{"formula": "Cu2SrS2", "sg": "Pnma, #62", "xc": "r²SCAN", "mean longitudinal polar phonon [meV]": 28}